formula; space group; case; functional; remark; isotropic component of the ¹⁷⁷Hf hyperfine tensor [MHz]; axial part (A∥ − A_iso)/2 of the ¹⁷⁷Hf hyperfine tensor [MHz]
m-hafnium oxide; -; N–N complex (N_O–N_O), charge +2, spin 1, on the O site with 3 Hf at a mean 2.08 Å and the O site with 3 Hf at a mean 2.08 Å, about C1 symmetry, nucleus: Hf with 6 O at 2.03 to 2.27 Å and 1 N at 2.33 Å, 3.11 Å from the atom with the most spin, mean of 2 alike; DD-PBE0 on HSE06 geometries; the isotropic part lacks core polarization; 34.0; 3.20
tetragonal hafnium silicate; I41/amd; Si antisite on the Hf site, charge +2, spin 1, about C1 symmetry, nucleus: Hf with 8 O at 2.05 to 2.56 Å, 4.07 Å from the atom with the most spin; HSE06; "a lower, rearranged state exists; the isotropic part lacks core polarization"; -8.08; 0.27
HfZrO4; Pc; La on Zr's site, polar orthorhombic phase, Hf and Zr in alternate (001) planes, charge +1, spin 1, about C1 symmetry, nucleus: Hf with 7 O at 2.02 to 2.27 Å, 7.73 Å from the atom with the most spin; DD-PBE0 on HSE06 geometries; "a lower, rearranged state exists; the defect's images may have set the spin's place; the isotropic part lacks core polarization"; 7.68; 2.54